Calculated properties

Measurements on unstrained PtSb2 (Pa-3) find a band gap of 0.11 eV (single crystal, thermal gap, resistivity). According to PBE+D3(BJ), PtSb₂ (platinum diantimonide) (P31m) (on the lattice of PtBi2) has a calculated VBM–CBM gap of 0.00 eV.
According to PET-OMat-S (machine-learned potential), WSeO6 (P21) has a lowest optical phonon frequency at Γ (imaginary shown as negative) of 60.42 cm^-1.